Computed values

| Formula | Symmetry | Case | Theory | Remark | Result |
|---|---|---|---|---|---|
| w-AlN | - | Ge$_{\mathrm{Al}}$-Ca$_{\mathrm{Al}}$ pair, charge -1, spin 1/2, about C1 symmetry, nucleus: N with 3 Al at 1.87 to 1.89 Å and 1 Ge at 2.01 Å, 2.01 Å from the atom with the most spin | r²SCAN on HSE06 geometries | this charge is never the stable one | quadrupolar coupling constant C$_Q$ for nitrogen-14 1.49 MHz; spin density integrated over the atom's Voronoi cell 0.124 electrons |
| BN | F$\bar{4}$3m | S$_{\mathrm{N}}$-O$_{\mathrm{N}}$ pair, charge +1, spin 1/2, about Cs symmetry, nucleus: N with 4 B at 1.53 to 1.58 Å, 4.0 Å from the atom with the most spin | r²SCAN on HSE06 geometries | this charge is never the stable one; the sign means little, as η is near 1 | quadrupolar coupling constant C$_Q$ for nitrogen-14 -0.42 MHz |
| Si2N2O | Cmc21 | Mn on Si's site, charge 0, spin 3/2, about C1 symmetry, nucleus: N with 2 Si at 1.71 to 1.72 Å and 1 Mn at 1.82 Å, 1.82 Å from the atom with the most spin | r²SCAN on HSE06 geometries | - | quadrupolar coupling constant C$_Q$ for nitrogen-14 -2.39 MHz; spin density integrated over the atom's Voronoi cell 0.034 electrons |
| wurtzite GaN | P63mc | Ca on Ga's site next to Sc on Ga's site, charge +1, spin 1, about Cs symmetry, nucleus: N with 4 Ga at 1.93 to 1.96 Å, 2.89 Å from the atom with the most spin, mean of 2 alike | r²SCAN on HSE06 geometries | - | quadrupolar coupling constant C$_Q$ for nitrogen-14 0.36 MHz; spin density integrated over the atom's Voronoi cell 0.069 electrons |
| bixbyite In2O3 | Ia-3 | Al on In's site next to N on O's site, charge +2, spin 1/2, on the In site with 6 O at a mean 2.19 Å, about C1 symmetry, nucleus: N with 1 O at 1.37 Å, 1 Al at 1.91 Å and 1 In at 2.53 Å, part of the defect and with the most spin | r²SCAN on HSE06 geometries | - | quadrupolar coupling constant C$_Q$ for nitrogen-14 -6.02 MHz; spin density integrated over the atom's Voronoi cell 0.703 electrons |
| beta-Si$_3$N$_4$ | P6$_3$/m | point defect Rh$_{\mathrm{Si}}$, charge 0, spin 1/2, about Cs symmetry, nucleus: N with 3 Si at 1.72 Å, 4.41 Å from the atom with the most spin | r²SCAN on HSE06 geometries | - | quadrupolar coupling constant C$_Q$ for nitrogen-14 -2.09 MHz; spin density integrated over the atom's Voronoi cell 0.019 electrons |
| monoclinic HfO$_2$ | P2$_1$/c | Ti$_{\mathrm{Hf}}$-N$_{\mathrm{O}}$ pair, charge 0, spin 1/2, on the O site with 3 Hf at a mean 2.08 Å, about C1 symmetry, nucleus: N with 1 Ti at 1.95 Å and 2 Hf at 2.16 to 2.22 Å, part of the defect and with the most spin | r²SCAN on HSE06 geometries | this charge is never the stable one | quadrupolar coupling constant C$_Q$ for nitrogen-14 5.95 MHz; spin density integrated over the atom's Voronoi cell 0.826 electrons |
| α-Al$_2$O$_3$ | R$\bar{3}$c | Si$_{\mathrm{Al}}$-N$_{\mathrm{O}}$ pair, charge -1, spin 1/2, about C1 symmetry, nucleus: N with 1 Si at 1.68 Å and 3 Al at 1.85 to 1.96 Å, part of the defect, 1.68 Å from the atom with the most spin | r²SCAN on HSE06 geometries | this charge is never the stable one | quadrupolar coupling constant C$_Q$ for nitrogen-14 1.01 MHz; spin density integrated over the atom's Voronoi cell 0.040 electrons |
| rutile GeO$_2$ | P4$_2$/mnm | Vac$_{\mathrm{O}}$-N$_{\mathrm{O}}$ pair, charge 0, spin 1/2, about C2v symmetry, nucleus: N with 3 Ge at 1.80 to 1.88 Å, part of the defect, 4.37 Å from the atom with the most spin | r²SCAN on HSE06 geometries | this charge is never the stable one | quadrupolar coupling constant C$_Q$ for nitrogen-14 -5.39 MHz; spin density integrated over the atom's Voronoi cell 0.076 electrons |
| ZnGaInO$_4$ | P2/m | Vac$_{\mathrm{In}}$-N$_{\mathrm{O}}$ pair, Ga and Zn ordered in rows, charge -1, spin 1/2, on the In site with 6 O at a mean 2.19 Å and the O site with 1 Ga and 3 In at a mean 2.15 Å, about C1 symmetry, nucleus: N with 1 O at 1.35 Å, 1 Ga at 2.00 Å and 1 In at 2.23 Å, part of the defect and with the most spin | DD-PBE0 on HSE06 geometries | this charge is never the stable one; the sign means little, as η is near 1 | quadrupolar coupling constant C$_Q$ for nitrogen-14 -4.72 MHz |